First-principles data

At the DFT (r2SCAN) level, the (010) Sc3CoAg2 surface in Cmmm, no. 65 (d_slab = 20.5 Å) shows a mean distance to the closest neighbouring atom of 2.734 Å, a slab thickness between the outermost nuclei of 18.68 Å and a minimum atomic pair distance r_min of 2.505 Å.
According to r2SCAN-L, Co6AgIrAl8 in Pm-3m, no. 221 (remark: doubtful) has a net spin moment of 0.15 Bohr magnetons per atom.
According to DFT (r2SCAN), the (10-10) surface of Ba2Cu6P3 in P-62m (6.7 Å film) has a mean distance to the closest neighbouring atom of 2.455 Å, a slab thickness between the outermost nuclei of 4.459 Å and a minimum atomic pair distance r_min of 2.251 Å.
At the HSE06+D3 level, a sheet of ReSTe in P-1 (3 layers) shows a calculated smallest direct gap of 1.556 eV.